Simulation summary

Q: What does HSE06 on r2SCAN geometries give for an O atom (bonded to 1 In and 2 Ga; 3.50 Å from the defect) at an O vacancy holding one H (charge +1; as H on metal; the missing O was bonded to 2 In and 1 Ga; nearest metals In at 2.1 Å, In at 2.2 Å, Ga at 2.9 Å, Zn at 3.8 Å and Zn at 4.1 Å) in low-density a-InGaZnO4 model with ρ = 5.53 g·cm⁻³ (remark: such values missed their lab check; a learned potential made the glass)?
A: The NQCC C_Q for ¹⁷O is 4.53 MHz.

Q: What does optB88-vdW on rev-vdW-DF2 geometries give for an ordered monolayer of the thiol C6H5F9S (R-SH → RS* + ½ H2, R = 1H,1H,2H,2H-perfluorohexyl) on pristine (110) facet of Mo (1-molecule cell, 2.86 molecules/nm²) (remark: not checked against measurements)?
A: The monolayer formation energy per molecule from the uncoated substrate and the vapor (negative values favorable) is -3.11 eV.

Task: estimate the harmonic transition-state theory on RPBE//rev-vdW-DF2 result for the reaction Ir(EtCp)(chd)* → Ir(EtCp)* + chd* on Ir(111) precovered with 1.2 (EtCp) per nm² (1.61 nm² cell, chd: 1,3-cyclohexadiene) (remark: may be too fast, as any rise to the separated fragments isn't counted).
Answer: base-10 logarithm of the reaction probability per incident gas molecule at 300 °C, if not blocked by the layer -47.0

Q: What does r2SCAN ΔSCF give for a Hf atom (bonded to 6 O at 1.98 to 2.40 Å; 3.4 Å into the monoclinic HfO2(010) from the electrode's outer plane) in a stack of (010)-oriented monoclinic HfO2 between two (001)-oriented TiN electrodes with O added at an areal density of 3.7 nm⁻² (remark: atoms' shifts narrowly missed their lab check; one small model of the interface; the oxide's binding energies are probably too high)?
A: The EB^F(Hf 4f, solid) − EB^V(Hf 4f, HfF4 gas) is -8.69 eV.

Task: estimate the r2SCAN+rVV10 on r2SCAN geometries result for interstitial Mo in amorphous SiOCN containing 11% H (q = +2 e, Fermi level in mid-gap, arithmetic mean over the global-minimum sites of the cells) (remark: not checked against measurements; the glass is a bond-switching model; the glass settled further in some cells).
Answer: incorporation energy with respect to bulk Mo 5.16 eV and solution energy relative to a free Mo atom -0.83 eV

Task: estimate the r2SCAN-D4//ωB97X-D3(BJ) result for the gas-phase dissociation SiH(NHtBu)2 → SiH(NHtBu) + NHtBu (remark: not checked against measurements).
Answer: D_0 2.53 eV

Q: What does r2SCAN+rVV10 give for antimony at the selenium position in cristobalite-like GeSe2 (space group I-42d)?
A: The number of unpaired electrons in the +1 charge state is 0.0, the number of unpaired electrons in the 0 charge state is 1, the number of unpaired electrons in the -1 charge state is 0.0 and the local magnetic moment on the Sb atom in charge state 0, within its PAW sphere is 0.32 μ_B.

Q: What does PBE0-D3(BJ)//ωB97X-D3(BJ) give for the gas-phase dissociative electron attachment e⁻ + SiH2(SMe) → SiH(SMe)⁻ + H (remark: not checked against measurements)?
A: The thermochemical threshold Eth(0 K) is 1.48 eV.

Task: estimate the r2SCAN on r2SCAN+rVV10 geometries result for a C atom (in a molecule with no bond to the surface; bonded to H, O and 2 C) of intact adsorbed iPrOH on hydroxyl-terminated α-Al2O3(0001) at a bridging OH coverage of 15.3 nm⁻² (areal coverage of 0.73 per square nanometer).
Answer: ground-state Bader charge of C 0.65 e, C Bader charge (core-hole state, incl. hole charge) -0.55 e and change in adsorbate Bader electron population from the ground state to the core-hole state (overestimates electron transfer) 0.08

Task: estimate the r2SCAN + harmonic transition-state theory result for a regular Hf-O bond near the interface of amorphous HfO2 on amorphous InGaZnO4 (2.3 Å into the amorphous HfO2 from interface 1, total charge 0, reaction: Hf-O + H2 → Hf-H + H-O) (remark: one path at one site in one model; only H's modes are counted; no tunnelling; not checked against measurements).
Answer: kH/kD for the forward reaction at 125 °C 2.7, kH/kD for the forward reaction at 400 °C 2.1, H/D KIE for the reverse step at 125 °C 3.0 and H/D KIE for the reverse step at 400 °C 2.1

Q: What does transition-state theory on rev-vdW-DF2//r2SCAN+rVV10 give for the reaction Mo(MeCp)(CO)2(NO) → Mo(MeCp)(CO)2(NO)* (between the inhibitors; Mo(MeCp)(CO)2(NO) = dicarbonyl(methylcyclopentadienyl)(nitrosyl)molybdenum) at a full inhibitor layer of acetylacetone (enol) (bound by Hacac → C5H7O2* + ½ H2; 3.4 per nm²), less one molecule per cell, on clean (100)-oriented TiN surface (lateral cell area 1.78 nm², under 10 Pa of gas) (remark: not checked against measurements; from a constrained structure, not a true saddle; the top may be a constrained point on the way into the layer; with estimated vibrations)?
A: The lg(r_net / s⁻¹) per site, competing pathways excluded, T = 150 °C is -7.0, the lg(r_net / s⁻¹) per site, competing pathways excluded, T = 250 °C is -6.9 and the lg(r_net / s⁻¹) per site, competing pathways excluded, T = 350 °C is -8.3.

Task: estimate the r2SCAN+rVV10 result for gadolinium-doped wurtzite GaN (8.33% of cation sites) ((0001) growth plane, -2% biaxial strain, disorder represented by a single quasi-random Ga44Gd4N48 supercell).
Answer: cell volume normalised by the number of cation sites 23.02 Å³, c/a ratio 1.668, mean wurtzite u value 0.3730 and in-plane film stress, averaged over the two in-plane directions (tensile > 0) -8.1 GPa

Q: What does r2SCAN+rVV10 with HSE06 band edges give for Fe on W's site in 2H-WS2 (space group P63/mmc) (remark: less sure for a partly filled d or f shell; this method missed its lab check)?
A: The (0/−) CTL above the VBM is 0.70 eV and the (0/−) CTL below the CBM is 0.88 eV.

Task: estimate the DD-RSH-CAM result for ruthenium at the cadmium position in wurtzite CdS (space group P6_3mc).
Answer: most positive thermodynamically stable charge state 2 e and lowest charge state that is stable 0.00 e

Task: estimate the r²SCAN result for a vacant nitrogen site in wurtzite AlN (space group P6_3mc) (total magnetic moment 1 μB for q = +2 and 0 μB for q = +1) (remark: this method missed its lab check).
Answer: (2+/+) CTL above the VBM 0.43 eV and (2+/+) CTL below the CBM 4.48 eV

Q: What does PBE0-D3(BJ) give for gaseous Mo(iPr)F5?
A: The μ is 3.64 D, the HOMO eigenvalue is -8.56 eV, the calculated HOMO-LUMO separation is 4.16 eV, the zero-point energy (ZPE) is 278.0 kJ/mol, the standard molar entropy at 298 K is 444 J/(mol K) and the strongest infrared absorption peak, harmonic wavenumber is 724 cm⁻¹.

Q: What does RPBE//rev-vdW-DF2 give for the reaction CH2CH* → C2H2* + H* on Mo/Si-terminated tetragonal MoSi2(110)?
A: The energy barrier for the surface reaction from the adsorbed initial state is 0.41 eV.

Q: What does GGA-PBEsol give for the Ru(0001)/β-Si3N4(0001) CSL heterointerface containing H (one solute per 1.58 nm² of interface, lattice-matched at 25:3 surface cells with a 30° twist, mismatch strain of 2.6% and 2.6% taken up by Si3N4) (remark: the same calculation in r2SCAN missed its lab check; an idealized interface, with no sites tried inside the Si3N4; includes a transfer of charge that parted faces wouldn't have)?
A: The free-surface minus interface segregation energy per solute atom (Rice-Wang, negative = embrittling), with the solute on the Si3N4 fracture surface is -0.45 eV.

Task: estimate the LDA result for polar orthorhombic (Pca21) Hf0.5Zr0.5O2 with Sc on 6.25% of the cation sites and compensating vacancies on 1.56% of the O sites ((111) film at +2% biaxial strain, one quasi-random Hf15Zr15Sc2O63 cell, uniform polarization reversal with the polar and spacer layers swapping roles) (remark: not checked against measurements).
Answer: ΔEsw (switching barrier) 29.9 meV per formula unit, E_reversed − E_initial (dopants fixed in place) 6.7 meV per formula unit and ferroelectric polarization Ps along c, half of the total reversal 2P_s 47.3 μC/cm2

Q: What does B2GP-PLYP-D3(BJ)//ωB97X-D3(BJ) give for gas-phase WO2S fragmenting into WOS and atomic oxygen (remark: not checked against measurements; a ground state's spin is unsure)?
A: The D_0 is 6.60 eV.

Task: estimate the rev-vdW-DF2//r2SCAN+rVV10 result for the removal of one surface atom as MoF6(g) on monolayer MoS2 with 5.7 F per nm² adsorbed (1.40 nm² slab cell) (remark: not checked against measurements; a rebuilt layer, which a real surface needn't reach; an upper bound; its electronic state is in doubt).
Answer: lowest-energy removal cost among the sites examined, any ligands taken off the surface -0.99 eV

Q: What does RPBE-D3//r2SCAN+rVV10 give for toluene adsorbed on α-cristobalite SiO2(101) with 4.9 single silanols per nm² (molecular adsorption, coverage 0.61 nm⁻²) (remark: the same calculation in r2SCAN+rVV10 missed its lab check)?
A: The electronic adsorption energy ΔE_ads, exothermic negative is -0.63 eV.

Q: What does r2SCAN+rVV10 give for a vacuum-separated Hf0.5Zr0.5O2 (010) slab containing 6 cation planes and constructed from the non-centrosymmetric orthorhombic structure (space group Pca2_1) (1 NH3 adsorbed for every 27 Å² of each face, alternately stacked Hf and Zr planes, polar direction parallel to c) (remark: not checked against measurements; sensitive to the arrangement of H; the k-mesh can miss a band edge)?
A: The mean IE of the two faces is 5.47 eV, the electron affinity E_vac − EC (avg. of both sides) is 1.11 eV and the calculated E_gap (counting any surface states) is 4.36 eV.

Task: estimate the transition-state theory on r2SCAN+rVV10 result for the reaction Si-H* + SiH3Me → Si-SiH2Me* + H2 (SiH3Me = methylsilane) on dimerized Si(100)-(2×1) surface saturated with one H atom per dimer atom (lateral cell area 1.18 nm², under 10 Pa of gas) (remark: this method missed its lab check on sticking probabilities; with estimated vibrations).
Answer: log10 of the attempt frequency for reaction from the adsorbed state in s⁻¹ at 250 °C 12.4 and log10 of the rate constant from the adsorbed state in s⁻¹ at 250 °C -10.2

Q: What does r²SCAN give for CsCl-type RhAl (remark: not checked against measurements)?
A: The electron-phonon interaction constant lambda is 0.116, the transport lambda from the Eliashberg transport spectral function, 2∫α²_trF(ω)/ω dω is 0.101 and the logarithmic average phonon frequency ω_log is 21.2 meV.

Q: What does ωB97M-V//ωB97X-D3(BJ) give for the gas-phase dissociative electron attachment e⁻ + Si(NMe2)3(OMe) → Si(NMe2)3⁻ + OCH3 (remark: not checked against measurements)?
A: The thermochemical threshold Eth(0 K) is 4.11 eV.

Task: estimate the rev-vdW-DF2 result for the reaction Hf(N(CH3)2)3N* → Hf(N(CH3)2)3* + N* on Hf/N-terminated HfN(100).
Answer: hafnium-nitrogen distance in the activated complex (bond being broken) 2.89 Å, transition-state imaginary-mode wavenumber with immobile slab atoms, sign dropped 70 cm⁻¹, Q_ads^TS (Bader, net) -1.58 e and ΔE_ZPE‡ for the forward reaction -0.05 eV

Q: What does r2SCAN+rVV10//rev-vdW-DF2 give for solid Ti(C4H9Se)2(C5H5)2 (C4H9Se has SMILES CC(C)(C)[Se-]) (ordered model of a disordered molecular solid, C2/c symmetry, primitive-cell Z = 2) (remark: the same calculation in rev-vdW-DF2 missed its lab check on differences between like compounds; melting and decomposition are ignored)?
A: The log10 of the vapor pressure in Pa at 25 °C is -7.0, the log10 of the vapor pressure in Pa at 200 °C is 1.2, the log10 of the vapor pressure in Pa at 250 °C is 2.5, the log10 of the vapor pressure in Pa at 300 °C is 3.6 and the T_sub at a vapor pressure of 1 Torr is 508 K.

Q: What does transition-state theory on r2SCAN+rVV10 give for the reaction C3H7Cl2Si* + H2O → C3H8Cl2OSi + H* at a full inhibitor layer of trichloro(propyl)silane (bound by Si(nPr)Cl3 + H* → SiC3H7Cl2* + HCl; 2.5 per nm²) on amorphous HfO2 with 6.7×10¹⁴ OH/cm² (lateral cell area 1.19 nm², under 10 Pa of gas) (remark: this method missed its lab check on layers' densities and losses; a higher saddle may lie on the way; a lower path may exist; one patch of a glass that a learned potential made; other bonds change too; with estimated vibrations)?
A: The log10 of the attempt frequency for reaction from the adsorbed state in s⁻¹ at 250 °C is 11.6 and the log10 of the rate constant from the adsorbed state in s⁻¹ at 250 °C is -3.6.

Task: estimate the HSE06 (partly with r2SCAN force constants) + T-matrix and Boltzmann transport result for yttrium at the gallium position in beta-Ga2O3 (1 × 10²⁰ charge-neutral defects per cm³ on octahedral gallium sites) (remark: the same calculation in r2SCAN missed its lab check; the longest shear waves are probably too slow).
Answer: average phonon-defect relaxation rate 1/τ at 1 THz, mass mismatch only 0.0062 ns⁻¹

Q: What does PBE0-D3(BJ)//ωB97X-D3(BJ) give for O⁻ production by DEA to gas-phase RuO2I2 with RuOI2 as the neutral fragment (remark: not checked against measurements; a ground state's spin is unsure)?
A: The thermochemical threshold Eth(0 K) is 2.60 eV.

Q: What does RPBE give for the jump of one host Al atom into a neighboring Al vacancy in Ni2Al3 (space group P-3m1) (2.73 Å jump with fractional vector 0.33, 0.67, -0.3, from the 2d Al site to an equivalent one) (remark: not checked against measurements)?
A: The forward hop barrier is 0.53 eV.